Cs2K2CdP2 (R-3m) by DFT (LDA) (remark: doubtful: it includes the strain energy of another functional's geometry) -> formation energy -0.33 eV per atom